Calculated properties

- gaseous CClI3, name: chlorotriiodomethane: ωB97M-V//ωB97X-D3(BJ) cation relaxation energy (E_rearranged − E_neutral geometry) -0.24 eV, anion relaxation energy (E_relaxed − E_neutral geometry) -0.60 eV
- cubic Ru-Al compound RuAl [Pm-3m], free-standing 0.57 nm diameter [110] nanowire, 8 atoms per repeat, as Al4Ru4: PBEsol + non-self-consistent spin-orbit coupling on rescaled r²SCAN geometries (remark: functionals differ widely on its moments; its moments gain little, and may vanish with more k-points; run without spin, though it may be magnetic) N(EF) 1.21 states/(eV atom)
- P42/mnm phase of SnO2 containing 1.7×10²¹ bromine atoms per cm³ in place of 3.12% of its oxygen atoms, periodic array of neutral dopants, at the undoped r2SCAN lattice, site symmetry m, no spin-orbit coupling: TASK on r²SCAN geometries (remark: not checked against measurements; another form is close in energy, and other methods may prefer it) rigid-band Fermi level above the CBM of the pristine host at the same electron density 1.494 eV, DOS at the Fermi level in the rigid-band approximation (undoped host, same electron density) 2.3e+21 per eV per cm³
- interstitial H in amorphous Ga-Zn oxide (Ga:Zn = 1:1), 162-atom sample no. 7: HSE06 (relaxed in HSE06) (remark: a learned potential made the glass; the activation energy is too high, to judge by measurements) long-range diffusion barrier relative to the most stable site, q = +1 1.30 eV
- OSG network (SiCOH) of composition Si32C16O48H32 whose bridging units are 25% CH2, reaction Si-C + H2O → Si-OH + H-C of one molecule with one Si-C bond, at one 1.87 Å bond picked for a low product, with the attacked Si bonded to 2 O and 2 C, and the leaving C to 2 H and 2 Si at angles of 107°, 111° and 116° to the bond: transition-state theory on r²SCAN+rVV10 (remark: not checked against measurements; the glass is a bond-switching model; may be several orders of magnitude too high; no tunnelling or back reaction) log10 rate coefficient (s⁻¹, molecule already at the bond, 25 °C) -24.0, common logarithm of the rate per bond in s⁻¹ at sorption equilibrium with 1 bar of gas at 25 °C -24.0
- aluminum on W sites in the tetragonal WSi2(110) / Ti-terminated TiN(111) coincidence interface, one solute atom per 0.71 nm², matched at 4:9 surface cells, rotated by 0.2°, TiN strained by 1.2% and 0.4%: r²SCAN (remark: not checked against measurements; an idealized interface, with no sites tried inside the TiN) E_seg at the most stable segregation site, relative to a substitutional site in bulk WSi2 (negative if bound) -2.48 eV
- a single Ru adatom on Co(10-10): transition-state theory on r²SCAN+rVV10 with RPBE's prefactor (remark: this method missed its lab check on barriers) hopping rate per path in the easiest direction at 25 °C 3.2e+10 s⁻¹, hopping rate per path in the easiest direction at 100 °C 7.7e+10 s⁻¹
- amorphous Si2N2O, reaction Si-O + HBr → Si-Br + H-O of one molecule with one Si-O bond, at one 1.63 Å bond picked for a low transition state and for a low product, with the attacked Si bonded to 3 O and 1 N, and the leaving O to 2 Si at an angle of 120° to the bond: PBE0-D3(BJ) on r²SCAN+rVV10 geometries (remark: a learned potential made the glass; the attacked bond doesn't fully break) calculated zone-center band gap of the transition-state supercell 5.57 eV, calculated Γ-point electronic gap of the cell in the reaction's final state 5.98 eV
- sodium atom replacing tungsten in a free-standing 2H-WS2 monolayer: HSE06 (remark: not checked against measurements) E_f(q=0), references bcc Na and bcc W 5.82 eV
- melt-quenched amorphous InGaZnO4 (quench rate 270 K/ps), In atom (bonded to 5 O; 2.65 Å from the defect) at interstitial H (charge +1; as a hydroxyl; nearest metals In at 2.4 Å, In at 2.6 Å, Zn at 2.8 Å, Zn at 2.8 Å and Ga at 2.8 Å): HSE06 on r²SCAN geometries (remark: such values missed their lab check, which had only other elements; a learned potential made the glass; the sign means little, as η is near 1) ¹¹⁵In NQCC (C_Q) -270 MHz
- gaseous AlOBr, name: bromooxoaluminium: ωB97X-D3(BJ) Al–O interatomic distance 1.591 Å, Al–Br interatomic distance 2.202 Å, bromine–aluminum–oxygen angle 180 degrees
- amorphous Si3N4 with 4.3 NH2 and 4.3 NH per nm², inhibitor layer of 1-octanethiol (bound by OctSH + NH2* → C8H17S* + NH3), 1.16 nm² cell: rev-vdW-DF2//r²SCAN+rVV10 (remark: r2SCAN+rVV10 missed its lab check on layers' densities and losses; one patch of a glass that a learned potential made; the slab has a lower form; this layer may not form) reaction energy per added molecule from 0 to 0.9 per nm² -0.70 eV, reaction energy per added molecule from 0.9 to 1.7 per nm² -0.63 eV, reaction energy per added molecule from 1.7 to 2.6 per nm² -0.36 eV, reaction energy per added molecule from 2.6 to 3.4 per nm² -0.37 eV, reaction energy per added molecule from 3.4 to 4.3 per nm² 0.11 eV
- amorphous phase of In-Ga-Zn-O with 3:1:2 cation stoichiometry, In atom (neighbours O at 2.03, 2.24, 2.25 and 2.28 Å; H at 1.74 Å; nearest metal Zn at 2.99 Å; 1.74 Å from the defect) at interstitial H (charge -1; as H on metal; nearest metals In at 1.7 Å, Zn at 2.4 Å, Zn at 2.4 Å, Zn at 2.5 Å and In at 2.8 Å): LAK ΔSCF on r²SCAN geometries (remark: not checked against measurements; a learned potential made the glass; usually not the lowest form at this charge; without the cell's charged background, about 0.2 eV higher per unit of positive charge) In 3d core-level binding energy shift relative to the In average in the defect-free film 0.12 eV
- ZB InAs, beryllium atom occupying an indium lattice site (Be_In), charge -1, no free-carrier scattering: r²SCAN + T-matrix and Boltzmann transport (remark: this method missed its lab check on dopants that give free carriers; the defect's scattering is probably a little low; the host's gap nearly or wholly closes in this functional) critical defect density nc for a 10% loss of lattice thermal conductivity (LTC) at 300 K 2e+19 cm⁻³, critical defect density nc for a 50% loss of lattice thermal conductivity (LTC) at 300 K 2.9e+20 cm⁻³
- Ce-alloyed polar Pca2₁ HfO2 with Ce on 6.25% of cation sites, (111) film at 0% biaxial strain, one quasi-random Hf30Ce2O64 cell, uniform polarization reversal with oxygen crossing the cation planes, through Pbcm: r²SCAN+rVV10 (remark: not checked against measurements) ferroelectric switching barrier 167.2 meV per formula unit, energy of the switched state relative to the initial state, with the dopant sites unchanged -0.1 meV per formula unit, spontaneous polarization Ps (half the switched charge along c) 69.2 μC cm⁻², out-of-plane spontaneous polarization 40.4 μC cm⁻²
- gaseous Hacac, Hacac: acetylacetone (enol): PBE0-D3(BJ) shortest C-H bond length 1.080 Å, max. C-H bond length 1.09 Å, shortest carbon-carbon distance 1.370 Å, maximum C-C bond length 1.50 Å, shortest C-O bond length 1.240 Å, max. C-O bond length 1.31 Å
- aqueous half-reaction [Sb(OH)4(H2O)2]⁺ + 2 H⁺ + 2 e⁻ ⇌ [Sb(OH)2(H2O)2]⁺ + 2 H2O: r²SCAN-D4/SMD//B3LYP-D4 with 12 explicit outer waters (remark: the method's mean absolute error on like measurements is 0.30 V) standard reduction potential vs. SHE 0.54 V
- an adlayer of CHC on Mo(111), 1.2 nm² cell: rev-vdW-DF2 φ (coverage 10.0 nm⁻²) 4.33 eV, adsorbate Bader charge, averaged over the adlayer, at 10.0 adsorbates/nm² -1.09 e
- gas-phase reaction Rh(iPr-amd)(cod) → Rh(iPr-amd) + cod, cod: 1,5-cyclooctadiene, iPr-amd: N,N'-diisopropylacetamidinato: ωB97M(2)//PBE0-D3(BJ) (remark: not checked against measurements; the functionals disagree widely; a ground state's spin is unsure) ΔH_diss(298 K) of the bond 391.2 kJ mol⁻¹
- single Mo atom on freestanding 1T-HfSe2 monolayer with one Se vacancy in the top Se layer, at the transition state for passing through: r²SCAN+rVV10 sheet deformation energy 2.60 eV
- Ni at the Σ5 (210)[001] symmetric tilt grain boundary in fcc Cu, 1.17 solute atoms per nm²: r²SCAN (remark: this method missed its lab check; the solute's site lies off the boundary plane) lowest segregation energy E_seg,min with respect to the most stable solute site in bulk Cu (negative if bound) 0.00 eV
- an O vacancy holding one H in amorphous In-Ga-Zn oxide (In:Ga:Zn = 1:3:6), 24 sampled sites that can trap electrons, Fermi level at the conduction band minimum: DD-PBE0 (remark: a learned potential made the glass; not checked against measurements) share of sites most stable in charge state +1 62 %, share of sites most stable in charge state -1 38 %
- reaction Ta((CH3)3CN)* → Ta* + (CH3)3CN* on N-terminated ε-TaN(10-11): harmonic transition-state theory on rev-vdW-DF2 (remark: this method missed its lab check on barriers; no saddle, and the path may rise further) lg(k_fwd/s⁻¹) at 200 °C 1.6, lg(k_fwd/s⁻¹) at 300 °C 3.6, lg(k_fwd/s⁻¹) at 400 °C 5.0, lg(k_rev/s⁻¹) at 300 °C, site-normalised, unit coverages 5.2
- gas-phase reaction Al(CH3CH(CH2)CH3)F2 → Al(CH3)F2 + CH3CHCH2: ωB97M-V//PBE0-D3(BJ) (remark: this method missed its lab check on main-group barriers) ΔH‡_298 (single step) 154.6 kJ mol⁻¹
- otherwise H-covered Si(110), band of the scissor of SbH2 bonded to Si (one mode per cell) at the reacting site after the step SbH3(g) → SbH2* + H* (at two bonded surface atoms (bare Si and bare Si)), 1.3 nm² cell: GGA-PBEsol (remark: the product may have lower forms) ω_harm 767 cm⁻¹
- alpha-GaN, gallium-on-nitrogen antisite (Ga_N), charge +2, spin 1, about C3v symmetry, nucleus: N with 4 Ga at 1.92 to 1.95 Å, 6.41 Å from the atom with the most spin, mean of 6 alike: HSE06 a_iso(¹⁴N) 0.84 MHz, dipolar hyperfine coupling T of ¹⁴N (A∥ = A_iso + 2T) 0.23 MHz, Voronoi spin population of the atom 0.008 electrons, PAW-sphere s spin population of the atom 0.001 electrons, net p-electron spin within the atom's projector augmented-wave sphere 0.006 electrons
- Sb-doped Si3Ge (P-4m2, 2.08% of Si sites substituted, 7.5×10²⁰ cm⁻³), ordered alloy, periodic array of neutral dopants, site beside 2 Si and 2 Ge, at the undoped r2SCAN lattice, site symmetry mm2, no spin-orbit coupling: HSE06 on r²SCAN geometries (remark: not checked against measurements; another form is close in energy, and other methods may prefer it) rigid-band Fermi level above the CBM of the pristine host at the same electron density 0.404 eV, DOS at the Fermi level in the rigid-band approximation (undoped host, same electron density) 4.1e+21 per eV per cm³
- monoclinic HfO2 [P21/c], Ag on Hf's site, net spin 1 μB at charge 0 and 0 μB at charge -1: HISS (remark: one charge is never the lowest (negative U); from an extrapolated curve; such barriers missed their lab check, and real ones can be far lower) electron capture barrier Eb (classical, CCD, initial charge state q = 0) 2.19 eV
- third transition state in the aqueous cleavage of the Si-O bond of Si(OH)-O at a corner of the prism Si6O9, on the edge between its two triangles, whose other corners bear H (a cluster model of SiO2) by HF2⁻, 3 further explicit waters, etchant at 1 mol/L, associative path; at this point: Si-O breaks and H transfer: B3LYP-D4/C-PCM length of the Si–O bond to the leaving group 1.969 Å, magnitude of the imaginary vibrational frequency 624 cm⁻¹
- amorphous phase of In-Ga-Zn-O with 1:1:2 cation stoichiometry, O atom (bonded to 1 Ga and 3 Zn; 3.19 Å from the defect) at interstitial H (charge -1; as H on metal; nearest metals Zn at 1.7 Å, In at 2.1 Å, Zn at 2.3 Å, Ga at 2.6 Å and In at 3.2 Å): r²SCAN (remark: such values missed their lab check; a learned potential made the glass; usually not the lowest form at this charge; the sign means little, as η is near 1) ¹⁷O quadrupole coupling constant (C_Q) -1.55 MHz, EFG asymmetry parameter η 0.91
- aqueous-phase reaction in which H2O2 oxidizes the Si-H bond of a SiH(GeH3)2-H cluster used to model SiGe, 3 further explicit waters, etchant at 1 mol/L, an alternative to the lowest path found, one-step oxidation: ωB97M-V/C-PCM//B3LYP-D4 (remark: this method missed its lab check; a closed shell was kept, though an open one is lower; probably too high, as this functional overestimates saddles with a long O-O bond) ΔG‡ at 25 °C (maximum rise in G from the reactants or any prior minimum) 193.2 kJ mol⁻¹
- alpha-quartz SiO2 [P3_221], gallium–nitrogen defect pair (Ga_Si–N_O), charge -1, C1 symmetry: r²SCAN bond length r(N–Si) in the defect centre 1.689 Å, total spin magnetic moment 1 μB